Simulation summary

crystal & system & method & remark & result \\
\hline
pristine Co(0001) & C atom (bonded to 3 H and Si; one of 3 alike) of intact adsorbed SiMe3(NMe2), coverage 1.19 per nm² & r²SCAN on r²SCAN+rVV10 geometries & - & ground-state Bader charge of C -0.80 e; spread of the C 1s initial-state shifts across like atoms (highest minus lowest) 0.15 eV \\
(2×2)-O/Ru(0001) (0.25 ML, hcp hollow) & C atom (in CO; bonded to O, and to Ru of the surface) of reacted W(CO)6 (split into C5O5W (on Ru) and CO (on Ru)), coverage 0.99 per nm² & r²SCAN on r²SCAN+rVV10 geometries & other products may be lower & ground-state Bader charge of C 0.89 e; final-state partial charge on C from Bader analysis, including the charge of the core hole 0.23 e; screening electrons gained by the adsorbate with the core hole (Bader count, which overstates charge transfer) 1.10 \\
hydroxylated anatase TiO2(001), with 4.7 terminal OH per nm² & C atom (bonded to 3 H and Si; one of 3 alike) of intact adsorbed SiMe3(NMe2), coverage 0.78 per nm² & r²SCAN on r²SCAN+rVV10 geometries & the real surface's full reconstruction is left out; at best metastable, as a reacted form is lower & ground-state Bader charge of C -0.76 e; final-state partial charge on C from Bader analysis, including the charge of the core hole -1.43 e; screening electrons gained by the adsorbate with the core hole (Bader count, which overstates charge transfer) 0.09; spread of the C 1s initial-state shifts across like atoms (highest minus lowest) 0.26 eV \\
clean monoclinic HfO₂(-111) slab & C atom (in C2H6N; bonded to 3 H and N; one of 2 alike) of the adsorbed product of the step Hf(NMe2)4 → Hf(NMe2)3* + NMe2*, coverage 0.76 per nm² & r²SCAN on r²SCAN+rVV10 geometries & the product may have lower forms & ground-state Bader charge of C 0.45 e; final-state partial charge on C from Bader analysis, including the charge of the core hole -0.75 e; screening electrons gained by the adsorbate with the core hole (Bader count, which overstates charge transfer) 0.20; spread of the C 1s initial-state shifts across like atoms (highest minus lowest) 0.31 eV \\